Computed values

At the RPBE level, Cu-site W at the symmetric tilt grain boundary with (101) boundary plane and [010] tilt axis in θ-CuAl<sub>2</sub> (one impurity atom per 0.92 nm²) (remark: not checked against measurements; a lower structure of the clean boundary exists) shows an energy change on moving the solute from a substitutional site in bulk CuAl<sub>2</sub> to the most stable segregation site of -0.11 eV.